First-principles data

[DFT-HSE06] AlAs, K_Al defect (remark: this charge state isn't settled): dNN(K–As) at q = +1 = 2.95 Å, K displacement from the ideal lattice site, charge state +1 = 1.19 Å